According to r2SCAN+rVV10, the As(Al) defect (next to 9 Al and 3 Mo) in Al5 Mo1 in R-3c (1-in-40 replacement) has an energy of substitution of 1.20 eV.
According to MS-PBEl, the In(Zn) defect in Au1 Ba1 Si1 Zn2 in I4mm (1-in-10 replacement) has a N(E) within ~0.4 eV of EF of 0.368 states/eV per atom.